{"formula": "AlN (aluminum nitride)", "case": "Mg substituting for Al next to H in an interstitial position, charge +1, spin 1/2, about Cs symmetry, nucleus: Al with 4 N at 1.87 to 1.91 Å, 1.91 Å from the atom with the most spin, mean of 2 alike", "xc": "HSE06", "remark": "the isotropic part lacks core polarization", "aluminum-27 A-tensor principal value closest to zero [MHz]": -23.3, "²⁷Al principal hyperfine constant A_ii (middle in magnitude) [MHz]": -25.6, "principal ²⁷Al hyperfine coupling of largest magnitude [MHz]": -26.5}
{"formula": "monoclinic HfO2", "sg": "P21/c", "case": "Os on Hf's site, charge 0, spin 1, about C1 symmetry, nucleus: Os with 6 O at 1.94 to 2.17 Å, part of the defect and with the most spin", "xc": "PBEsol on HSE06 geometries", "remark": "transition-metal guests' couplings missed their lab check; the orbital term is left out, and may be large; the isotropic part lacks core polarization", "¹⁸⁹Os hyperfine anisotropy (A_∥ − A_iso)/2 [MHz]": -43.3}
{"formula": "wurtzite BeO", "sg": "P63mc", "case": "Gd on Be's site", "xc": "DD-RSH-CAM", "shortest Gd–O bond length, q = +1 [Å]": 2.06, "distance of the Gd atom from the lattice site, charge +1 [Å]": 0.02, "shortest Gd–O bond length, q = 0 [Å]": 2.10, "distance of the Gd atom from the lattice site, charge 0 [Å]": 0.12, "shortest Gd–O bond length, q = -1 [Å]": 2.07, "distance of the Gd atom from the lattice site, charge -1 [Å]": 0.39}
{"formula": "low-cristobalite SiO2(101) (single-silanol coverage: 4.9 nm⁻²)", "case": "band of the Ru-O stretch of OH bonded to Ru (one mode per cell) at the reacting site after the step O-Ru(C5H5)* + H2O → O-Ru(OH)* + CpH (earlier: RuCp2 binds at O-H and loses Cp as CpH), in-plane cell area of 1.6 nm²", "xc": "PBEsol", "remark": "the product may have lower forms", "average length of the bonds undergoing the stretching vibration [Å]": 1.919}
{"formula": "antipolar o-ZrO2 (Pbca) with 6.25% Ba cation substitution compensated by 3.12% vacancies on the O sublattice", "case": "ε_xx = ε_yy = -2% referred to the polar phase's (001) plane, this phase's own lowest-energy orientation, one SQS realization, Zr30Ba2O62", "xc": "HSE06 on r²SCAN+rVV10 geometries", "remark": "not checked against measurements", "calculated energy gap (counting any defect levels) [eV]": 5.29}
{"formula": "NbSi2 (niobium disilicide)", "sg": "P6222, hexagonal", "case": "Mn diffusion via vacancies, replacing niobium, with a niobium-site vacancy as its partner", "xc": "optB86b-vdW on r²SCAN geometries", "remark": "the same calculation in r2SCAN missed its lab check; an upper bound; a lower path may be missing", "activation energy for diffusion with a frozen-in vacancy concentration [eV]": 4.43}
{"formula": "H2F3⁻-induced splitting of the Si–N bond of the water-solvated silicon nitride cluster Si(NH2)2(OH)-NH2", "case": "associative attack at 1 molar etchant, with 3 more water molecules included explicitly", "xc": "r²SCAN-D4/SMD//B3LYP-D4", "remark": "this method missed its lab check", "ΔG(separated reactants → reactant complex) at 25 °C [kJ/mol]": -13.0, "Gibbs free energy of the first transition state (Si-F bond formation) relative to the separated reactants at 25 °C [kJ/mol]": 6.0, "Gibbs free energy at 25 °C of adduct intermediate Int1 referenced to the infinitely separated reactants [kJ/mol]": -51.7, "Gibbs energy ΔG of the 2nd intermediate (addition complex) relative to the infinitely separated reactants at 25 °C [kJ/mol]": -49.0, "Gibbs energy at 25 °C of the second transition state, where the silicon–nitrogen bond breaks, referenced to infinitely separated reactants [kJ/mol]": -33.7, "Gibbs energy ΔG of the post-reactive complex relative to the reactants at infinite separation (25 °C) [kJ/mol]": -106.7}
{"formula": "SiH(CH3)3 on Si-precovered Ir(111) (7.8 Si/nm²)", "case": "in-plane cell area 1.03 nm²", "xc": "rev-vdW-DF2", "remark": "this method missed its lab check on clean surfaces; it may split as it lands", "weakening of adsorption relative to the clean surface (positive if weaker) [eV]": 0.04}
{"formula": "a shorted capacitor of tetragonal (P4mm) PbTiO3 (001) between Ir(001) electrodes", "case": "16 cation planes thick, ending in TiO2 below and PbO above, fcc Ir strained to fit the film, abrupt single-domain model, polarized toward the top interface", "xc": "PBEsol on r²SCAN+rVV10 geometries", "remark": "the same calculation in HSE06 missed its lab check", "φ_Bn at the interface where P points from the electrode into the film [eV]": 0.53, "Φ_n (P pointing toward the interface) [eV]": 0.80, "Schottky barrier for holes Φ_Bp (P away from the contact) [eV]": 1.19, "hole Schottky barrier height with polarization pointing toward the interface [eV]": 0.92}
{"formula": "Hf(NEtMe)4 adsorbed on fluorinated bixbyite In2O3(111), with 3.4 bridging F per nm²", "case": "0.56 intact molecules per nm²", "xc": "r²SCAN+rVV10", "remark": "a bond of the surface opens", "shortest adsorbate–surface N–In distance [Å]": 2.35, "shortest adsorbate–surface Hf–F distance [Å]": 2.05, "largest change in hafnium-nitrogen bond length on adsorption [Å]": 0.216, "largest change in carbon-nitrogen bond length on adsorption [Å]": 0.046, "largest change in carbon-hydrogen bond length on adsorption [Å]": 0.012}
{"formula": "Si2CN4 (silicon carbodiimide nitride)", "sg": "Aea2, orthorhombic", "case": "Ta substituting for Si, μ_Ta = -3.38 eV and μ_Si = -2.98 eV, referenced to the elements", "xc": "r²SCAN with HSE06 band edges", "remark": "the host itself is unstable; the chemical potentials are unsure; an unsure finite-size correction; not checked against measurements", "formation energy at the VBM for charge state -3 [eV]": 17.32}
{"formula": "single-layer AlInSSe2 with the α-In2Se3 structure, layer sequence Se–Al–S–In–Se from the bottom", "case": "polar form with its fourfold metal at the bottom, uniform polarization reversal at fixed lattice, starting from fourfold metal below and sixfold above, s = path length over all atoms", "xc": "r²SCAN+rVV10", "remark": "not checked against measurements", "relative energy ΔE at path coordinate s = 2.34 Å [meV per 5-atom cell]": 340.1, "relative energy ΔE at path coordinate s = 2.63 Å [meV per 5-atom cell]": 395.3, "relative energy ΔE at path coordinate s = 3.03 Å [meV per 5-atom cell]": 418.6, "relative energy ΔE at path coordinate s = 3.44 Å [meV per 5-atom cell]": 409.5, "relative energy ΔE at path coordinate s = 3.82 Å [meV per 5-atom cell]": 392.6, "relative energy ΔE at path coordinate s = 4.16 Å [meV per 5-atom cell]": 373.8}
{"formula": "gaseous MoMeCl2", "case": "name: dichloro(methyl)molybdenum", "xc": "G0W0@ωB97X-D3(BJ)//ωB97X-D3(BJ)", "remark": "not checked against measurements", "vertical ionization energy from occupied level 13 (counted from the HOMO, degenerate levels as one) [eV]": 22.5, "vertical ionization energy from occupied level 14 (counted from the HOMO, degenerate levels as one) [eV]": 24.5}
{"formula": "Mo3Al", "sg": "Pm-3n", "case": "Cr3Si-type structure, in tension along [100], other stresses relaxed", "xc": "r²SCAN", "transverse strain perpendicular to the loading direction and to [010] at 1% tensile strain [%]": -0.2, "transverse strain perpendicular to the loading direction and to [010] at 2.5% tensile strain [%]": -0.5, "transverse strain perpendicular to the loading direction and to [010] at 5% tensile strain [%]": -1.0, "transverse strain perpendicular to the loading direction and to [010] at 7.5% tensile strain [%]": -1.4, "transverse strain perpendicular to the loading direction and to [010] at 10% tensile strain [%]": -1.8, "transverse strain perpendicular to the loading direction and to [010] at 12.5% tensile strain [%]": -2.2}
{"formula": "GaP", "sg": "F-43m", "case": "Si on Ga's site at the P core of the Lomer edge dislocation, Burgers vector 1/2⟨110⟩, line along ⟨110⟩, glide plane (001), core structure: 5/7 ring, one defect per 15.4 Å of line", "xc": "r²SCAN", "remark": "this method missed its lab check in Si; includes the potential of a charged line, which depends on the cell; the crystal between the cell's cores is strongly sheared", "defect–dislocation binding energy for q = +1, positive for attraction [eV]": 0.27}
{"formula": "the gas-phase ligand exchange BHCl2 + AlH3 → BH2Cl + AlH2Cl", "xc": "PBE0-D3(BJ)//ωB97X-D3(BJ)", "remark": "not checked against measurements", "Δ_rH(298 K) [kJ/mol]": -70.2}
{"formula": "IrO2 (iridium oxide)", "sg": "P42/mnm, tetragonal", "case": "S in an interstitial position, ground-state configuration, S kicks out O and occupies its site, 1 O neighbours, host O off lattice sites, S supplied by H2S with H2 evolved", "xc": "RPBE on rescaled r²SCAN geometries", "remark": "not checked against measurements", "dissolution energy neglecting zero-point vibrations [eV]": 4.64, "solution energy including r2SCAN zero-point energy [eV]": 4.61}
{"formula": "hydroxylated monoclinic ZrO2(-111) surface (4.5 bridging OH/nm²)", "case": "Si atom (bonded to 3 H and Si, and to 2 O of the surface) of intact adsorbed Si2H6, surface coverage 0.75 nm⁻²", "xc": "PBEsol ΔSCF on r²SCAN+rVV10 geometries", "remark": "its lab check passed, but had no case like this; a bond of the surface opens", "Si 2p3/2 core-level binding energy (CLBE, from the surface's pre-adsorption vacuum level, aligned to one measured peak) [eV]": 104.93}
{"formula": "clean Cu(100) surface", "case": "O atom (bonded to C, and to Cu of the surface; accepting an H bond from O) of intact adsorbed hexafluoroacetylacetone (enol), surface coverage 0.99 nm⁻²", "xc": "RPBE ΔSCF on r²SCAN+rVV10 geometries", "remark": "its lab check passed, but had no case like this", "BE(O 1s) relative to the Fermi edge with single-line experimental calibration [eV]": 530.70}
{"formula": "amorphous In-Ga-Zn oxide (In:Ga:Zn = 1:4:1)", "case": "O atom (bonded to 2 Ga and 1 Zn; 2.69 Å from the defect) at an O vacancy holding one H (charge +1; as H on metal; the missing O was bonded to 1 In and 2 Ga; nearest metals Ga at 1.8 Å, Ga at 1.9 Å, In at 2.4 Å, Ga at 3.2 Å and Ga at 3.5 Å)", "xc": "r²SCAN", "remark": "not checked against measurements; a learned potential made the glass; without the cell's charged background, about 0.2 eV higher per unit of positive charge; with the core hole its sign may differ", "O 1s binding energy shift in the initial-state approximation, relative to the O mean in the pristine film [eV]": -0.46, "ΔE_B(O 1s, initial state) with respect to the same site in the defect-free cell [eV]": 0.14}
{"formula": "β-Si3N4(0001) surface terminated with 6.0 F and 6.0 NH per nm²", "case": "ligand transfer F* + Ga(NMe2)3 → NMe2* + GaF(NMe2)2, which hands NMe2 to a top Si atom (originally bonded to 3 N and 1 F), surface area of 1.50 nm² per cell", "xc": "RPBE//r²SCAN+rVV10", "remark": "not checked against measurements", "ΔE_ads before reaction (negative if bound) [eV]": 0.49, "reaction energy from the separated reactants to the separated products [eV]": 0.61, "reaction energy from the separated reactants to the adsorbed products, before desorption [eV]": 1.05, "reaction energy of the product desorption step [eV]": -0.44}
{"formula": "amorphous GaZnO_x (Ga/Zn = 1/1)", "case": "O atom (bonded to 1 Ga and 2 Zn; 3.72 Å from the defect) at interstitial H (charge +1; as a hydroxyl; nearest metals Ga at 2.4 Å, Ga at 2.5 Å, Zn at 2.8 Å, Zn at 2.8 Å and Ga at 3.0 Å)", "xc": "HSE06 on r²SCAN geometries", "remark": "such values missed their lab check; a learned potential made the glass", "electric quadrupole coupling constant C_Q of the O-17 nucleus [MHz]": 5.31}
{"formula": "GaN (gallium nitride)", "sg": "P63mc, hexagonal", "case": "ordered alloy formed by replacing 1 out of every 8 Ga atoms with Sc, WZ structure, P3m1 Ga7ScN8 cell, charge state q = 0, tension ∥ [0001], other σ_ij = 0", "xc": "r²SCAN", "bond distance r_Ga–N (bond with the largest elongation, ε_tensile = 0%) [Å]": 1.972, "bond distance r_Ga–N (bond with the largest elongation, ε_tensile = 1%) [Å]": 1.983, "bond distance r_Ga–N (bond with the largest elongation, ε_tensile = 2.5%) [Å]": 2.003, "bond distance r_Ga–N (bond with the largest elongation, ε_tensile = 5%) [Å]": 2.043, "bond distance r_Ga–N (bond with the largest elongation, ε_tensile = 7.5%) [Å]": 2.092, "bond distance r_Ga–N (bond with the largest elongation, ε_tensile = 10%) [Å]": 2.154}
{"formula": "CH3CH2CH3 adsorbed on Al/Cu-terminated η2-CuAl(001) (axes b < c < a)", "xc": "RPBE//rev-vdW-DF2", "remark": "the same calculation in rev-vdW-DF2 missed its lab check", "E_ads (negative if bound) [eV]": 0.15, "ΔE_f [CH4(g)/H2(g) reference] [eV]": 1.75}